DFT results

| Crystal | Space group | System | Method | Principal ¹³C hyperfine value (smallest in size) [MHz] | Principal ¹³C hyperfine value (middle in size) [MHz] | Principal ¹³C hyperfine value (largest in size) [MHz] | Core-polarization part of the isotropic ¹³C hyperfine coupling [MHz] |
|---|---|---|---|---|---|---|---|
| 4H-silicon carbide | P63mc | C self-interstitial next to antisite C on the Si sublattice, 4H polytype, charge -1, spin 1/2, on the quasi-cubic site of Si, about Cs symmetry, nucleus: C with 3 C at 1.43 to 1.58 Å, part of the defect, 1.43 Å from the atom with the most spin | HSE | -18.1 | -18.2 | -21.3 | 2.59 |
| diamond (carbon) | - | substitutional Tc impurity, charge +1, spin 1, about Td symmetry, nucleus: C with 4 C at 1.54 to 1.56 Å, 2.96 Å from the atom with the most spin, mean of 12 alike | HSE | 0.54 | -1.52 | -1.62 | 0.13 |